1. Sb4Te3Se3 [Cm], electrons: r2SCAN + spin-orbit coupling (remark: The undoped crystal's own electrons and holes change the coefficient by 10 μV/K or more up to 10¹⁸ per cm³ at 300 K, up to 10¹⁹ at 600 K and up to 10¹⁹ at 900 K, and the second set's often at heavier doping and lower temperature too. Those values, of which some even have their sign reversed, hang on the gap, and on giving electrons and holes the same relaxation time. r2SCAN usually makes a gap too narrow. HSE06 gives these bands a gap of 0.06 eV) maximum PF/τ at 300 K 6.8 ×10¹⁰ W/(m K² s), maximum PF/τ at 600 K 23 ×10¹⁰ W/(m K² s), maximum PF/τ at 900 K 41 ×10¹⁰ W/(m K² s)
2. rock-salt rubidium hydride, holes: r2SCAN + spin-orbit coupling thermopower at 900 K for a doping level of 1e+18 cm⁻³ 796 uV/K, thermopower at 900 K for a doping level of 1e+19 cm⁻³ 598 uV/K, thermopower at 900 K for a doping level of 1e+20 cm⁻³ 401 uV/K, thermopower at 900 K for a doping level of 1e+21 cm⁻³ 212 uV/K
3. BaSr₂Te₃ [P3̄m1], holes: r2SCAN + spin-orbit coupling thermopower at 900 K for a doping level of 1e+18 cm⁻³ 616 uV/K, thermopower at 900 K for a doping level of 1e+19 cm⁻³ 418 uV/K, thermopower at 900 K for a doping level of 1e+20 cm⁻³ 227 uV/K, thermopower at 900 K for a doping level of 1e+21 cm⁻³ 80 uV/K
4. SiS2-type beryllium iodide, calculated at 300 K: r2SCAN+rVV10 frequency at 50% cumulative lattice thermal conductivity 53 1/cm, frequency at 90% cumulative lattice thermal conductivity 394 1/cm